Simulation summary

At the PBEsol level, rhombohedral RbCuF₆ (R3̄, rhombohedral) shows a lowest q = 0 optical phonon frequency ν_opt (minus sign if imaginary) of 61.98 cm-1.
According to PET-OMAD-S (machine-learned potential), monoclinic InGaAl₂BP₅ (Cm, monoclinic) has a lowest q = 0 optical phonon frequency ν_opt (minus sign if imaginary) of 64.60 cm-1.